Simulation summary

crystal; system; functional; remark; d_C-H [Å]; minimum C–O bond length [Å]; maximum C–O bond length [Å]; z − z(top heavy atom of the adsorbate-free surface) [Å]
(101) face of alpha-cristobalite SiO2 carrying 4.9 hydroxyls per square nanometre as single silanols; "C atom (in C8H12HfNO2; bonded to H and 2 O) of the adsorbed product of the step O-Hf(C5H5)(NMe2)2* + HCOOH → O-Hf(C5H5)(NMe2)(O2CH)* + HNMe2 (earlier: HfCp(NMe2)3 binds at O-H and loses NMe2 as HNMe2), coverage 0.61 per nm²"; r2SCAN+rVV10; the product may have lower forms; 1.10; 1.26; 1.27; 2.3